First-principles data

rev-vdW-DF2 gives the decomposition of surface-bound CH₂C(C)C(CH₂)CH₂ to surface-bound CH₂CCH₂ and CH₂CC on aluminum-terminated RuAl(100) a stretched C–C distance of the dissociating bond in the transition state of 2.17 angstrom, an abs(ν_imag) at the TS, rigid slab of 272 cm^-1, a net Bader charge of the adsorbate at the transition state of -2.98 e and a ΔE_ZPE‡ for the forward reaction of -0.12 eV.